{"formula": "CH3CH(C)CH3 adsorbed on the Al/Ni-terminated NiAl(110) surface", "xc": "rev-vdW-DF2", "shortest C-Ni distance (adsorbate C, surface Ni) [angstrom]": 1.95, "shortest C-Al distance (adsorbate C, surface Al) [angstrom]": 2.15, "maximum C–C bond distance in the adsorbate [angstrom]": 1.55}
{"formula": "adsorbed CH3CH(C)NCHCNC(CH)CH2 on Ni(111)", "xc": "rev-vdW-DF2", "shortest C-Ni distance (adsorbate C, surface Ni) [angstrom]": 1.83, "shortest N-Ni distance (adsorbate N, surface Ni) [angstrom]": 1.89, "maximum C–C bond distance in the adsorbate [angstrom]": 1.53, "length of the longest C-N bond within the adsorbed species [angstrom]": 1.49}